With DFT-PBEsol, we obtain for arsenic substituting for tin (AsSn) (site 2 of 2) in NbPd₁₂Sn₃ [P4/mmm, #123] (1 out of 6) a substitutional energy of 1.46 eV.

With r²SCAN+SOC, we obtain for gallium substituting for cadmium (GaCd) in CdHgS₂ [I-42d, #122] (1 out of 8) (remark: doubtful: it includes the strain energy of another functional's geometry) a substitutional energy of 0.45 eV.

With MACE-MPA-0 (machine-learned potential), we obtain for nickel substituting for cobalt (NiCo) in CoPt₆In [Pmmm, #47] (1 out of 4) a substitutional energy of 0.03 eV.

Calculations on cadmium substituting for indium (CdIn) in Ag₂InSe₂S [Cc, #9] (1 out of 6) with DFT-HSE06 yield a substitutional energy of 1.24 eV.

With DFT-r2SCAN, we obtain for Ni substituting for Rh in HfZrMoRh [F-43m] (1 in 8) a substitutional energy of 1.10 eV.

With SevenNet-0 (machine-learned potential), we obtain for copper substituting for zinc (CuZn) (site 2 of 3) in Ba₂Zn₄In₃Sn [C222, #21] (1 out of 12) a substitutional energy of 0.35 eV.

Calculations on molybdenum substituting for hafnium (MoHf) in 1T-HfSe₂ [P-3m1, #164] (1 out of 9) with SevenNet-l3i5 (machine-learned potential) (remark: doubtful: it includes the strain energy of another functional's geometry) yield a substitutional energy of 3.05 eV.

With vdW-DF2, we obtain for silver substituting for titanium (AgTi) in Zr₃Ti₃NiSb₂ [P31m, #157] (1 out of 9) (remark: doubtful: it includes the strain energy of another functional's geometry) a substitutional energy of 0.65 eV.

With BEEF-vdW, we obtain for bismuth substituting for magnesium (Bi_Mg) in MgV₂O₄ [I4₁/amd, #141] (1 out of 4) (remark: not the ground state; doubtful: it includes the strain energy of another functional's geometry) a substitutional energy of 5.30 eV.

With MACE-MPA-0 (machine-learned potential), we obtain for Al substituting for Fe in FeCo3PtNi3 [R-3m] (1 in 4) a substitutional energy of -1.11 eV.

Calculations on indium substituting for aluminum (InAl) in Rh₅Al [Cmmm, #65] (1 out of 6) with DFT-PBEsol yield a substitutional energy of 1.43 eV.

Calculations on S substituting for O (site 4 of 6) in RbMnO2 [P-1] (1 in 12) with DFT-r2SCAN (remark: not the ground state) yield a substitutional energy of 2.10 eV.

Calculations on lutetium substituting for scandium (LuSc) in RbKSc₂S₄ [P-6m2, #187] (1 out of 8) with rev-vdW-DF2 (remark: doubtful: it includes the strain energy of another functional's geometry) yield a substitutional energy of -0.25 eV.

Calculations on lutetium substituting for zirconium (Lu_Zr) in cubic ZrV₂O₇ [Pa-3, #205] (1 out of 4) with DFT-HSE06 (remark: doubtful: it includes the strain energy of another functional's geometry) yield a substitutional energy of 3.34 eV.

Calculations on lead substituting for silver (PbAg) (site 2 of 3) in Ag₅Cu₃ [P4/mmm, #123] (1 out of 20) with r²SCAN+SOC (remark: doubtful: it includes the strain energy of another functional's geometry) yield a substitutional energy of 0.50 eV.

With DFT-r2SCAN, we obtain for In substituting for Zn in ScAg2ZnF7 [Imm2] (1 in 4) (remark: doubtful: a missing or small moment may come from starting with too little spin, or none) a substitutional energy of 0.42 eV.